First-principles data

1. CaIr₁₂B₆ (R-3m): r2SCAN meta-GGA dNN(Ir–B) 2.22 Å, dNN(Ca–Ir) 3.32 Å
2. Ce₃Si₂S₈I (C2/c): r2SCAN meta-GGA dNN(Si–S) 2.11 Å, dNN(Ce–S) 2.92 Å, dNN(Ce–I) 3.30 Å
3. RbLiPu2S4 (Cmcm): r2SCAN meta-GGA dNN(Li–S) 2.38 Å, dNN(Pu–S) 2.78 Å, dNN(Rb–S) 3.32 Å
4. Cs2CdCr4O14·2H2O (P-1): r2SCAN meta-GGA dNN(O–H) 0.98 Å, dNN(Cr–O) 1.58 Å, dNN(Cd–O) 2.24 Å, dNN(Cs–O) 3.00 Å
5. tribarium tungstate (Fm-3m): r2SCAN meta-GGA dNN(W–O) 1.92 Å, dNN(Ba–O) 2.51 Å
6. KLiThSe3 (Cmcm): r²SCAN+rVV10 dNN(Li–Se) 2.51 Å, dNN(Th–Se) 2.91 Å, dNN(K–Se) 3.32 Å
7. Pd₈PTe₂ (C2/m): r2SCAN meta-GGA dNN(Pd–P) 2.31 Å, dNN(Pd–Te) 2.69 Å
8. Co₅Se₈ (F-43m): r2SCAN meta-GGA dNN(Co–Se) 2.31 Å
9. Na₅AcO₄ (C2/m): r2SCAN meta-GGA dNN(Na–O) 2.27 Å, dNN(Ac–O) 2.49 Å
10. Pd₃Bi₂S₂ (I2₁3): r2SCAN meta-GGA dNN(Pd–S) 2.34 Å, dNN(Pd–Bi) 2.79 Å
11. CdMnSe₂ (P3m1): r²SCAN+rVV10 dNN(Mn–Se) 2.53 Å, dNN(Cd–Se) 2.62 Å
12. MgV₃(P₂O₇)₂ (P2₁/c): r²SCAN+U dNN(P–O) 1.49 Å, dNN(V–O) 2.09 Å, dNN(Mg–O) 2.16 Å
13. Y₂RuAuC (P4/mmm): r2SCAN meta-GGA dNN(Ru–C) 1.93 Å, dNN(Y–C) 2.49 Å, dNN(Y–Au) 3.15 Å
14. GdLuAs2 (R-3m): r2SCAN meta-GGA dNN(Lu–As) 2.86 Å, dNN(Gd–As) 2.92 Å
15. EuMn₂O₅ (Pbam): r²SCAN+U dNN(Mn–O) 1.88 Å, dNN(Eu–O) 2.36 Å
16. Na₃CePa₂Te₆ (C2/m): r²SCAN+rVV10 dNN(Pa–Te) 3.14 Å, dNN(Na–Te) 3.17 Å, dNN(Ce–Te) 3.20 Å
17. RbNaZnS2 (C2/c): r²SCAN+rVV10 dNN(Zn–S) 2.34 Å, dNN(Na–S) 2.69 Å, dNN(Rb–S) 3.34 Å
18. C₁₆H₈BrClF₃NO (P-1): r²SCAN+rVV10 dNN(C–Br) 1.87 Å
19. Sc₅PtAu₄ (P4/mmm): r2SCAN meta-GGA dNN(Sc–Pt) 2.86 Å, dNN(Sc–Au) 2.92 Å
20. ZrRhGe₂ (Pbam): r2SCAN meta-GGA closest Ge–Ge contact distance 2.43 Å, dNN(Rh–Ge) 2.48 Å, dNN(Zr–Ge) 2.76 Å
21. Rh₃SBr₇ (P3m1): r²SCAN+rVV10 dNN(Rh–S) 2.31 Å, dNN(Rh–Br) 2.48 Å
22. Ca₄Th₃UN₈ (R-3m): r2SCAN meta-GGA dNN(U–N) 2.36 Å, dNN(Th–N) 2.46 Å, dNN(Ca–N) 2.60 Å
23. Ba₄Hg₃In (I4/mmm): r2SCAN meta-GGA dNN(Ba–Hg) 3.61 Å, dNN(Ba–In) 3.64 Å
24. cesium gadolinium sulfate (P-3): r2SCAN meta-GGA dNN(S–O) 1.45 Å, dNN(Gd–O) 2.28 Å, dNN(Cs–O) 3.26 Å
25. C₂₀H₂₄N₂O₁₀ (P-1): r²SCAN+rVV10 dNN(H–O) 0.96 Å, dNN(H–N) 1.04 Å, dNN(C–H) 1.08 Å, dNN(C–O) 1.23 Å, closest C–C contact distance 1.38 Å
26. TiPd5Al2 (I4/mmm): r2SCAN meta-GGA dNN(Pd–Al) 2.58 Å, closest Pd–Pd contact distance 2.78 Å, dNN(Ti–Pd) 2.78 Å
27. Y₂Ir₅GeB₂ (P4/mbm): r2SCAN meta-GGA dNN(Ir–B) 2.27 Å, dNN(Y–B) 2.69 Å, dNN(Ir–Ge) 2.70 Å
28. Y₃Ag₃SbS₈ (R-3m): r2SCAN meta-GGA dNN(Sb–S) 2.64 Å, dNN(Y–S) 2.73 Å, dNN(Ag–S) 2.79 Å
29. ErNi4Au (F-43m): r2SCAN meta-GGA closest Ni–Ni contact distance 2.42 Å, dNN(Er–Ni) 2.85 Å, dNN(Ni–Au) 2.85 Å
30. FeCo₃P₄ (Pm): r2SCAN meta-GGA dNN(Fe–P) 2.17 Å, dNN(Co–P) 2.18 Å
31. CuNi₂SeS₂ (Cmc2₁): r2SCAN meta-GGA dNN(Ni–S) 2.19 Å, dNN(Cu–S) 2.25 Å, dNN(Ni–Se) 2.33 Å
32. BaMgAu4Zn2 (R-3m): r2SCAN meta-GGA dNN(Mg–Au) 2.67 Å, dNN(Au–Zn) 2.71 Å, dNN(Ba–Au) 3.36 Å